DFT results

## SiN(CH$_{3}$)$_{2}$ on Co/Si-terminated CoSi(100)
RPBE//rev-vdW-DF2 results
remark: the same calculation in rev-vdW-DF2 missed its lab check
formation energy referenced to gas-phase CH$_{4}$, NH$_{3}$, SiH$_{4}$ and H$_{2}$: 2.09 eV

## an O vacancy near the interface of SiO2 on the polar faces of 4H-SiC, 2.6 Å into the amorphous SiO2 from interface 1, the Si face, (0001), of 4H-SiC against SiO2, at a site bonded to 2 Si, Fermi level at the VBM of 4H-SiC, against O2 molecules
HSE results
remark: one site in one model; not converged with the cell's size; not checked against measurements
E^f (q = +2): 4.10 eV

## Ta(HBr)NBr2 adsorbed on N-terminated ε-TaN(10-11)
r2SCAN+rVV10//rev-vdW-DF2 results
remark: the same calculation in rev-vdW-DF2 missed its lab check; some starts fell apart, so it may be short-lived
formation energy w.r.t. Ta(s) + HBr(g) + NH$_{3}$(g) + H$_{2}$(g): -6.07 eV

## Ru(0001) with adsorbed Si$_{2}$
RPBE//rev-vdW-DF2 results
remark: the same calculation in rev-vdW-DF2 missed its lab check; an adsorbate's atoms are at most weakly bonded to each other
reaction energy of formation from gaseous SiH$_{4}$ and gaseous H$_{2}$: -1.62 eV

## Ni(111) with adsorbed SiH$_{3}$SiH$_{2}$
rev-vdW-DF2 results
remark: this method missed its lab check; some starts fell apart, so it may be short-lived
reaction energy of formation from gaseous SiH$_{4}$ and gaseous H$_{2}$: -1.84 eV

## SiI2N(C(CH3)(NCH(CH3)2))(CH(CH3)2) adsorbed on Ni-terminated δ-Ni2Si(100) (axes b < a < c)
rev-vdW-DF2 results
remark: this method missed its lab check
formation energy referenced to gas-phase CH$_{4}$, NH$_{3}$, SiH$_{4}$, HI and H$_{2}$: 2.10 eV

## substitutional nitrogen impurity (N_O) in an amorphous oxide of In and Ga in the atomic ratio 2:1, at an O site originally bonded to Ga at 1.85 Å, In at 2.07 Å, In at 2.11 Å, Fermi level at the conduction band minimum, against ½N2 and ½O2
HISS results
remark: a learned potential made the glass; not checked against measurements, and a related check on crystals missed; a single hole may be bound too weakly; one site in one model; may include the glass's own relaxation
defect formation energy E^f[X^q] for q = 0: 4.78 eV

## NH2 adsorbed on Ir(111) precovered with 7.8 NH per nm², 1.03 nm² cell
rev-vdW-DF2 results
remark: this method missed its lab check on clean surfaces
reaction energy of formation from gaseous NH$_{3}$ and gaseous H$_{2}$: 0.19 eV
coverage-induced change in adsorption energy from the clean surface (positive if weaker): 0.69 eV